Simulation summary

Q: What does PBEsol on r²SCAN+rVV10 geometries give for a free-standing (101) film of 8 cation layers cut from polar orthorhombic (Pca21) HfO2 (polar axis c, with 3 NH3 taken up on each face per 36 Å² cell) (remark: not checked against measurements)?
A: The energy of the crystal that it was cut from relative to the bulk monoclinic (P21/c) phase is 60.0 meV per cation.

Task: estimate the LDA on r²SCAN+rVV10 geometries result for a free-standing (110) film of 6 cation layers cut from tetragonal (P42/nmc) ZrO2 (indexed on a 3.6 × 3.6 × 5.2 Å cell, with 1 × (O replaced by 2 Cl) on each face per 26 Å² cell) (remark: not checked against measurements).
Answer: energy of the crystal that it was cut from relative to the bulk monoclinic (P21/c) phase 54.7 meV per cation

Q: What does HSE06 on r²SCAN+rVV10 geometries give for an unsupported 8-cation-layer Hf0.5Zr0.5O2 (112) slab cleaved from the tetragonal P42/nmc phase (1 O replaced (2 F for each) per 37 Å² surface cell per side, layer-by-layer Hf/Zr ordering, indices of the 3.6 × 3.6 × 5.2 Å bulk cell) (remark: not checked against measurements)?
A: The energy of the crystal that it was cut from relative to the bulk monoclinic (P21/c) phase is 124.8 meV per cation.